First-principles data

Formula & Symmetry & System & Theory & out-of-plane strain normal to (0001) [%] \\
\hline
ordered InSe$_{0.75}$S$_{0.25}$ & P3m1, #156 & (0001) in-plane biaxial strain of -2% & PBE+D3(BJ) & 1.510 \\